Computed values

| formula | symmetry | case | method | remark | ΔEf [eV] |
|---|---|---|---|---|---|
| SrFe12O19 | P6_3/mmc, No. 194 | neutral vacant oxygen site (Va_{O}) (site 5 of 5), 64-atom cell, μi = μi(pure element) | r2SCAN+rVV10 | doubtful: it includes the strain energy of another functional's geometry | 3.08 |